First-principles data

r2SCAN meta-GGA gives Sc3MgZn4 (space group I4/mmm) an ωp of 3.5 eV, a root-mean-square Fermi velocity of 0.46 ×10⁶ m/s, a N_↑(EF) + N_↓(EF) of 0.39 per eV per atom, a λe-ph of 0.27, a λtr of 0.28 and an energy below which phonons contribute 50% of the transport coupling constant λtr of 15 meV.

r2SCAN meta-GGA gives Ti2AlC (space group R3m) an ωp of 3.6 eV, a root-mean-square Fermi velocity of 0.49 ×10⁶ m/s, an Allen–Dynes logarithmically averaged phonon energy of 34 meV, a coupling-weighted RMS phonon energy of 42 meV, a λ⟨(ħω)²⟩ of 280 meV² and a λ-weighted median phonon energy of 33 meV.